Calculated properties

With HSE06, we obtain for AgPt3Ca4 in R-3m, rhombohedral a density of states within about 0.4 eV of the Fermi level of 0.243 states/eV per atom.
Calculations on a neutral Mg interstitial in BaMg6Zn4 in P-6m2 (33-atom cell, from the pure elements) with SevenNet-0 (machine-learned potential) yield a formation energy of 1.34 eV.
Calculations on In2Ni (010) in Fddd, orthorhombic (7.0-Å-thick slab) with LDA yield a work function of 4.25 eV.
With MACE-MPA-0 (machine-learned potential), we obtain for Pt2KCsO4 in Amm2, orthorhombic (remark: doubtful: it relaxed to a cell whose proportions differ from the given one's by over 8%) a volume of 22.3 Å³/atom.